Simulation summary

* reaction RhCp(CO)2* → Rh(cyclo[CCHCHCHCH])(CO)2* + H* on Rh(111) precovered with 7.6 CO per nm², A = 1.57 nm²: harmonic transition-state theory on rev-vdW-DF2 (remark: this method missed its lab check on clean surfaces' barriers; may be too fast, as any rise to the separated fragments isn't counted) lg(k_fwd/s⁻¹) at 200 °C 0.8, lg(k_fwd/s⁻¹) at 300 °C 2.9, lg(k_fwd/s⁻¹) at 400 °C 4.4, log10 of the reactive sticking coefficient at 300 °C, neglecting site blocking by the layer 0.0
* zircon-type ZrSiO4, La-N pair (La_Zr–N_O), charge +1, spin 1/2, about C1 symmetry, nucleus: Zr with 7 O at 2.04 to 2.50 Å and 1 N at 2.26 Å, 2.26 Å from the atom with the most spin: r2SCAN on HSE06 geometries (remark: a lower, rearranged state exists; the isotropic part lacks core polarization; in a test radical the isotropic part was over 25% off the all-electron value) ⁹¹Zr anisotropic hyperfine coupling constant b (A∥ = a + 2b) -2.38 MHz
* zinc-blende CdTe (F-43m), P on Te's site next to a vacancy of Te, in the lowest form on its migration path: DFT-r2SCAN (remark: not checked against measurements) defect relaxation volume in charge state +1 at E_F = E_VBM 9.0 Å^3, V_rel (q = +1, E_F = CBM) 21.7 Å^3
* β-Si3N4(0001) with 6.0 NH2 and 6.0 NH per nm², etch step (*N)2TiF2 + HF(g) + H2O(g) → (*N)TiF3 + *NH + H2O(g) (HF breaking the Ti-N back bond, with H2O as the proton's relay; once the site has reacted with 1 HF; Ti in place of the reacting Si atom; the site also has a dative bond to *NH2), 1.50 nm² cell: transition-state theory on rev-vdW-DF2//r2SCAN+rVV10 (remark: r2SCAN+rVV10 missed its lab check on barriers) common logarithm of the elementary-step rate constant in s⁻¹ at 25 °C, referenced to the adsorbed state -2.1, common logarithm of the elementary-step rate constant in s⁻¹ at 250 °C, referenced to the adsorbed state 3.7, common logarithm of the elementary-step rate constant in s⁻¹ at 600 °C, referenced to the adsorbed state 6.8
* Ru (P6_3/mmc, no. 194), ordered alloy formed by replacing 1 out of every 16 Ru atoms with Te, P-6m2 Ru15Te simulation cell, zero net charge: DFT-r2SCAN (remark: good to about 1 Å³) ΔV per Te atom vs. the undoped host 6.2 Å^3
* 4H-SiC (P6_3mc, no. 186), Mg-P pair (Mg_Si–P_C), 4H polytype, charge +2, spin 3/2, on the quasi-cubic site of C and the quasi-cubic site of Si, about C3v symmetry, nucleus: P with 3 Si at 2.17 Å and 1 Mg at 2.39 Å, part of the defect, 3.18 Å from the atom with the most spin: r2SCAN on HSE06 geometries (remark: the isotropic part lacks core polarization) A_iso(³¹P) 131 MHz, dipolar ³¹P hyperfine coupling T (A∥ = A_iso + 2T) 23.3 MHz
* the reaction HCl* → Cl* + H* on Si-terminated tetragonal WSi2(112) precovered with 7.2 N per nm², 1.24 nm² cell: RPBE//rev-vdW-DF2 (remark: the surface itself rearranges; the saddle has no imaginary mode on a rigid slab) reverse barrier referenced to the products adsorbed separately 1.99 eV
* NH2/H-terminated GaN(10-10) (one NH2 per surface Ga, one H per surface N), reaction N-Ga(NMe2)2* + NH3 → N-Ga(NH2)(NMe2)* + HNMe2 (co-reactant's ligand exchange; following N-H* + Ga(NMe2)3 → N-Ga(NMe2)2* + HNMe2; the grafted Ga is bonded to one NH and one NH2 of the surface), simulation cell of area 0.99 nm²: rev-vdW-DF2//r2SCAN+rVV10 (remark: r2SCAN+rVV10 missed its lab check on barriers; a higher saddle may lie on the way) intrinsic activation energy (adsorbed state to transition state) 0.76 eV, energy of the activated complex with the isolated reactants taken as zero 0.13 eV, activation barrier for the reverse reaction, starting from the adsorbed products 0.31 eV
* wurtzite ZnO (P6_3mc, no. 186), Li-Li pair (Li_Zn–Li_Zn), charge -1, spin 1/2, about C1 symmetry, nucleus: Li with 4 O at 1.92 to 2.04 Å, part of the defect, 2.04 Å from the atom with the most spin: DD-PBE0 on HSE06 geometries ⁷Li Fermi contact coupling A_iso -2.69 MHz, axial component b of the ⁷Li hyperfine tensor (A∥ = A_iso + 2b) 2.80 MHz, ⁷Li quadrupole coupling constant (QCC) -0.17 MHz, spin density integrated over the atom's Voronoi cell -0.001 electrons
* gaseous AlH, name: aluminium monohydride: G0W0@ωB97X-D3(BJ)//ωB97X-D3(BJ) BE of occupied level 1 (levels counted from the highest, degeneracies grouped) 8.3 eV
* cubic GaAs (F-43m, no. 216), As_Ga at the As core of the perfect 60° dislocation, Burgers vector 1/2⟨110⟩, line along ⟨110⟩, glide plane (111), core structure: glide set, with a 5/7 ring and a single period, one defect per 16.0 Å of line: DFT-r2SCAN nearest-neighbor distance of As in bulk, q = +1 2.55 Å, Löwdin charge of As in the bulk, charge state +1 0.22 e, Hirshfeld moment on the As atom in the bulk crystal (q = +1) 0.07 μB
* Ta(CH3)3Cl2* + H* → Ta(CH3)2Cl2* + CH4* step on Al-terminated Al3Ta(110) bearing a H precoverage of 17.2 atoms per nm², A = 1.4 nm²: harmonic transition-state theory on rev-vdW-DF2 (remark: this method missed its lab check on clean surfaces' barriers; the surface itself rearranges; the layer rearranges into a higher form than its reference, and a lower one may exist; the barrier may be too high, as the path starts above the reactants' lowest state; the search may have missed a lower arrangement of the layer; may include a further rebuilding of the surface; may be too fast, as any rise to the separated fragments isn't counted) log10(k_f/s⁻¹) at 200 °C, per site at unit coverages -15.0, log10(k_f/s⁻¹) at 300 °C, per site at unit coverages -10.1, log10(k_f/s⁻¹) at 400 °C, per site at unit coverages -6.6
* (101)-oriented alpha-cristobalite SiO2 with a silanol number of 4.9 OH/nm2 (all single silanols), reaction O-Ta(NMe2)4* + H2S → O-Ta(NMe2)3(SH)* + HNMe2 (co-reactant's ligand exchange; following O-H* + Ta(NMe2)5 → O-Ta(NMe2)4* + HNMe2; the grafted Ta is bonded to one O of the surface), simulation cell of area 1.63 nm²: HSE06-D3(BJ)//r2SCAN+rVV10 calculated E_LUMO − E_HOMO of the thin slab before the step (surface states counted) 4.72 eV, E_HOMO − E_vac of the slab before the reaction step -5.68 eV, position of the initial slab's lowest empty electronic state relative to E_vac -0.96 eV, calculated HOMO–LUMO gap of the thin slab at the TS (including surface states) 4.67 eV, calculated E_LUMO − E_HOMO of the thin slab after the step (surface states counted, any volatile product removed) 4.62 eV, vacuum-aligned highest occupied eigenvalue of the slab in the final state without any gas-phase product -6.03 eV
* CH3CH2OH* → CH3CH2O* + H* on Mo(110) precovered with 1.7 C6H6/nm², A = 1.75 nm²: harmonic transition-state theory on r2SCAN+rVV10//rev-vdW-DF2 (remark: the same calculation in rev-vdW-DF2 missed its lab check on clean surfaces' barriers; any barrier to entering the layer is left out) log10 of the reactive sticking coefficient at 300 °C, neglecting site blocking by the layer 0.0
* Ta(CH3)3Cl2(a) → Ta(CH3)3Cl(a) + Cl(a) on Si-terminated TaSi2(10-12) predosed to a coverage of 6.5 I atoms/nm², A = 1.53 nm²: rev-vdW-DF2 (remark: this method missed its lab check on clean surfaces' barriers; the saddle has no imaginary mode on a rigid slab; the surface itself rearranges; the layer rearranges into a higher form than its reference, and a lower one may exist; the search may have missed a lower arrangement of the layer; the saddle is mainly another motion than the bond's breaking) transition-state level on the energy profile, with the gas-phase reactant as zero 1.29 eV
* substitutional F at the O site in a-InGaZnO with In:Ga:Zn = 4:1:1, fourfold O site in the pristine host, with Zn at 1.96 Å and In at 2.09, 2.14 and 2.20 Å: DD-PBE0 (remark: a learned potential made the glass; not checked against measurements; one site in one model) Fermi level, counted upwards from the conduction band minimum, at which the ion takes two electrons and parts into a neutral O vacancy and a distant ion (charge +1) 0.56 eV
* rutile (TiO2), Ru dopant on a Ti site, charge 0, spin 1, about D2h symmetry, nucleus: O with 2 Ti at 1.91 to 1.97 Å and 1 Ru at 2.00 Å, 2.0 Å from the atom with the most spin, mean of 4 alike: DFT-HSE06 oxygen-17 hyperfine interaction tensor eigenvalue closest to zero 2.37 MHz, intermediate-magnitude principal value of the ¹⁷O hyperfine tensor 4.01 MHz, ¹⁷O principal hyperfine coupling constant (largest in magnitude) -11.1 MHz, core-polarization contribution to the ¹⁷O isotropic hyperfine coupling constant 2.76 MHz
* Ga vacancy with added 3 H near the interface of SiO2 on the polar faces of GaN, interface 1 (SiO2 on Ga-polar GaN(0001)), 3.3 Å into the GaN: DFT-r2SCAN (remark: one site in one model; the defect moves or rebonds away from this site; not checked against measurements) binding energy (positive if bound) relative to 3 separate atoms of interstitial H 4.8 Å into the GaN (Fermi level at the VBM of GaN) 6.02 eV
* tetragonal P42/nmc phase of HfO2 with Al (3.12% of cation sites) and Y (3.12% of cation sites), charge-balanced by vacancies on 1.56% of the O sublattice, fully relaxed Hf30AlYO63 supercell, one special quasi-random structure: DFT-HSE06 (remark: the same calculation in r2SCAN+rVV10 missed its lab check; the tetragonal cell is distorted, and is tetragonal only on average) mean strain-clamped static permittivity, electronic plus ionic 28.9, lowest eigenvalue of the clamped static dielectric tensor 18.4, intermediate principal low-frequency dielectric constant at constant strain, ionic plus electronic 31.7, highest principal component of the static clamped-strain permittivity 36.5
* cubic IrAl (Pm-3m, no. 221), vacancy-assisted La migration, Al-site substitutional–vacancy pair, vacancy also on the Al site: DFT-r2SCAN (remark: not checked against measurements; the ideal crystal is unstable in this method) solute–vacancy binding energy (positive = attractive) 0.31 eV
* surface step CH3NC(CH3)O* + O* → CH3C(O)NCH2* + OH* on the (111) face of copper: rev-vdW-DF2 (remark: this method missed its lab check) E_TS − E_IS, with the reactants adsorbed separately as the initial state 1.02 eV
* monoclinic Ga2O3, Al-Li pair (Al_Ga–Li_i), charge +1, on the Ga site with 6 O at 1.94 to 2.07 Å, atom: O with 1 Li at 1.76 Å, 2 Ga at 1.90 to 2.00 Å and 1 Al at 1.92 Å, 1.8 Å from the defect: DFT-r2SCAN ground-state Bader charge of O -1.43 e, O Bader charge variation ΔQ with respect to the perfect lattice -0.13 e
* initially bare TiN(100), then modified (added O: 8.4 per nm²), recoil ejection of Ti from the surface, kick along the outward normal to the Ti atom, which has 1 Ti-N and 4 Ti-O bonds to the surface and lies 0.25 Å below the highest atom, 0.71 nm² cell at 0 K: r2SCAN+rVV10 on r2SCAN geometries (remark: not checked against measurements; the free atom's calculated spin isn't the real one's) energy cost of removing a neutral titanium atom with all atomic positions fixed 18.56 eV
* gas-phase protolysis of cyclopentadienylindium(I) with N2H4 to In(NH2NH) + CpH: ωB97X-D3(BJ) first reactant's reacting In–C bond length 2.59 Å, Mayer bond order of the reacting In-C bond in the first reactant 1.35, Hirshfeld partial charge on the In atom of the first reactant 0.23 e, r(H-N) for the reacting bond of reactant 2 1.02 Å, Mayer bond order of the second reactant's reacting hydrogen–nitrogen bond 0.99